DFT results

* B$_3$N$_2$As (No. 119), ε_[001] = -1.2%, uniaxial: PET-OMAD-S (machine-learned potential) volume 8 A^3/atom
* La$_2$AuZn (No. 6): HSE06 hybrid DFT volume 28 A^3/atom
* CuInGeTe$_3$Se (No. 1): r2SCAN meta-GGA (remark: without LO-TO splitting) ω$_{max}$(Γ) 236 cm⁻¹
* KGaGe (P63/mmc): DFT (PBEsol) (remark: doubtful: the gap is so narrow that the bands may be inverted) electron effective mass 0.32 mₑ
* Sr$_4$N$_2$HCl (No. 166): PBE0 theoretical VBM–CBM gap 3.6 eV
* Co$_2$Sn$_2$Si (No. 164): DFT-LDA volume 17 A^3/atom
* Ti$_3$VCr$_2$N$_6$ (No. 12): r2SCAN meta-GGA (remark: doubtful: the reference from which the result counts may be unsound) mixing enthalpy with respect to R$\bar{3}$m TiCrN$_2$ and R$\bar{3}$m TiVN$_2$ 8.549 meV atom⁻¹
* AcGaF6 (R-3m), at 16 GPa: PET-MAD-S 1.6+D3(BJ) (machine-learned potential) volume 11 A^3/atom
* InAl$_4$N$_5$ (No. 166): r2SCAN+rVV10 (remark: doubtful: it includes the strain energy of another functional's geometry) formation energy per atom -1.2 eV/atom
* PdNiSi$_2$ (No. 31): MS-PBEl (remark: doubtful: it includes the strain energy of another functional's geometry) formation energy per atom -0.5 eV/atom
* Al$_2$PtPd (No. 123): PET-OMat-S (machine-learned potential) single-crystal elastic constant C44 76.10 GPa, ν$_H$ 0.374
* LaTiC (No. 59), same cell size and shape as LaScC: rev-vdW-DF2 density of states within about 0.2 eV of the Fermi energy 1.080 states/eV per atom
* HgZnO$_2$ (No. 122): r2SCAN meta-GGA density ρ 8.614 g/cc, average nearest-neighbor distance 2.041 angstrom, lattice parameter a 4.997 angstrom, lattice parameter c 9.201 angstrom, average distance from the Hg site to its 4 nearest neighbors 2.276 angstrom
* AlSiTe (No. 166), shear strain of +4.5% between the [1$\bar{1}$00] and [0001] directions: HLE17 theoretical VBM–CBM gap 1.7 eV
* Ba3Mg5Ge4 (P-43m): DFT-LDA maximum zone-centre vibrational frequency of the computational cell 223.6 cm⁻¹
* PbN3Cl (P21/m): DFT-LDA theoretical VBM–CBM gap 2.8 eV